{"formula": "BeMg3SeTeS2", "sg": "Cm", "xc": "HSE06", "remark": "doubtful: it includes the strain energy of another functional's geometry", "E_mix (ref. BeMg3SeTe3 and BeMg3SeS3, both Cm) [meV atom⁻¹]": -29.98}
{"formula": "BeMg3SeTe2S", "sg": "Cm", "xc": "GGA-PBEsol", "remark": "doubtful: the cell and its end members may not have kept one structure", "E_mix (ref. BeMg3SeTe3 and BeMg3SeS3, both Cm) [meV atom⁻¹]": 82.84}